DFT results

According to ωB97M-V/SMD//B3LYP-D4 with no outer waters, the aqueous [Hg(C2H3N3)(OH)(H2O)]⁺ ion (T-shaped, singlet, ligand bound by 1 ring N, protonated at ring N; ligand, in any protonation state: 1,2,4-triazole) has a Wiberg bond order from Hg to the ligand's ring N of 0.36 and a Wiberg bond order from Hg to hydroxide of 0.48.